Computed values

r2SCAN+D3(BJ)-ATM gives a 2D form of W2S3Se (C2/m) (2 layers) a calculated smallest direct gap of 1.787 eV. r²SCAN gives the (001) surface of Ta2NbSi6 (C222) (13.2 Å film) a work function of 4.22 eV.